Computed values

Q: What does r2SCAN give for Ca2Co2GaSi3 (Amm2)?
A: The K_0 is 97 GPa.

Q: What does r2SCAN+U give for Ba2VO4 (I4/mmm)?
A: The ρ is 6.10 g/cm³.

Q: What does r2SCAN give for palmierite-type Ba3(PO4)2?
A: The net magnetization is 0.0 μB per atom.

Q: What does HSE06 give for Cs2MgF4 (I4/mmm)?
A: The formation enthalpy is -3.2 eV per atom.

Q: What does r2SCAN+rVV10 give for Cs2PbHgCl6 (P21/c)?
A: The atomic volume is 32 Å³ per atom.

Task: estimate the PBE result for EuI2 (P21/c).
Answer: net magnetization 2.3 μB per atom

Q: What does r2SCAN give for FeRhF6 (R-3)?
A: The K_0 is 41 GPa.

Q: What does r2SCAN give for Gd2MgTe4 (Fd-3m)?
A: The atomic volume is 36 Å³ per atom.